DFT results

## tetragonal IrFe₂Mn in P4/mmm, no. 123
r2SCAN meta-GGA results
remark: metallic, and in good metals electrons carry most of the heat
bulk over shear modulus: 1.71
longitudinal sound speed: 5.31 km/s
transverse sound speed: 3.04 km/s
mean sound speed: 3.38 km/s
Debye temperature: 430 K
minimum lattice thermal conductivity: 1.2 W/(m K)

## Sr2Mg2Bi3 in C2/m
r2SCAN+rVV10 results
bulk over shear modulus: 1.57
longitudinal sound speed: 3.28 km/s
transverse sound speed: 1.93 km/s
mean sound speed: 2.13 km/s
Debye temperature: 199 K
minimum lattice thermal conductivity: 0.39 W/(m K)